DFT results

When CoAlMoTi3 (space group Amm2, no. 38) is calculated with r2SCAN, the calculated band gap is 0.00 eV.

We ran PBEsol on the (010) face of Sn4Au4Cu3Ag (space group C2/m, no. 12) (slab thickness = 13.1 Å) and found that its calculated band gap is 0.00 eV.

We ran LDA on Cu3Ni3Ti2 (space group R32, no. 155) and found that its calculated band gap is 0.00 eV.

We ran HSE06 on the (11-20) surface of Ta3TiC2Sn2 (space group P3m1) (6.4 Å film) and found that its calculated band gap is 0.00 eV.